- a-InGaZnO4, O atom (bonded to 1 In, 1 Ga and 1 Zn; to 1 In, 1 Ga and 2 Zn without the defect; 2.72 Å from the defect) at interstitial H (charge +1; as a hydroxyl; nearest metals Zn at 2.5 Å, In at 2.6 Å, Ga at 3.0 Å, In at 3.0 Å and In at 3.2 Å): LAK on r²SCAN geometries (remark: such values missed their lab check; a learned potential made the glass; includes a lasting rearrangement of the glass) ¹⁷O quadrupole coupling constant (C_Q) 5.47 MHz